Cleavage fracture on a (111) plane decorated with Ni_Co substitutional defects in cubic cobalt disilicide (CoSi2) (space group No. 225) (fluorite (C1) structure, 2.05 Ni atoms/nm², i.e. 1 per 4 primitive cells of the cleavage plane, no net charge in the cell, fracture between atomic planes separated by 1.53 Å, both surfaces terminated by Si) was studied in r2SCAN (remark: not checked against measurements), where its change in the rigid work of separation per Ni atom (from the pure crystal's) equals -0.22 eV, its peak traction (in rigid separation) equals 30.4 GPa and its relative change in the peak traction (from the pure crystal's) equals -1.1 %.